First-principles data

crystal  system  functional  Hirshfeld spin population on the O atom  Hirshfeld spin population on the C atom that bears no H  lowest Hirshfeld spin population on one CH group  highest Hirshfeld spin population on one CH group
gaseous PhOMe⁺  doublet, cation of: anisole  ωB97X-D3(BJ)  0.21  0.17  -0.04  0.33